At the r2SCAN+rVV10 level, In5N4 in R-3m shows a D_calc of 6.81 g/cm³, an energy above the lowest-energy combination of other phases of 92 meV/atom, a cohesive energy per atom of 3.64 eV/atom and a DOS at EF of 0.29 per eV per atom. At the r²SCAN level, rhombohedral Tl4BaV2O8 in R-3m shows a D_calc of 6.94 g/cm³ and a cohesive energy per atom of 4.94 eV/atom. At the r²SCAN level, Co2O3 in R-3c shows a D_calc of 6.54 g/cm³, an energy above the lowest-energy combination of other phases of -35 meV/atom and a cohesive energy per atom of 4.92 eV/atom. When Co2O3 (phase not stated) is measured, the density is 5.18 g/cm³ (given as specific gravity). According to r²SCAN, LiCa15In31GeO64 in R3m has a D_calc of 5.51 g/cm³, an energy above the lowest-energy combination of other phases of 37 meV/atom and a cohesive energy per atom of 4.81 eV/atom. At the r²SCAN level, orthorhombic Ta21O25 in Cmmm shows a D_calc of 11.00 g/cm³, an energy above the lowest-energy combination of other phases of 91 meV/atom, a cohesive energy per atom of 7.46 eV/atom and a DOS at EF of 0.19 per eV per atom. According to r2SCANh, monoclinic CuGa15As15At in Cm has a D_calc of 5.49 g/cm³ and an energy above the lowest-energy combination of other phases of 47 meV/atom. According to r²SCAN, hexagonal ThRuAlH2 in P63/mmc has a D_calc of 8.82 g/cm³, an energy above the lowest-energy combination of other phases of 67 meV/atom, a cohesive energy per atom of 4.66 eV/atom and a DOS at EF of 0.38 per eV per atom. According to r2SCAN+rVV10, orthorhombic Sc2CuS in Cmcm has a D_calc of 4.38 g/cm³, an energy above the lowest-energy combination of other phases of 1 meV/atom, a cohesive energy per atom of 5.12 eV/atom and a DOS at EF of 0.49 per eV per atom.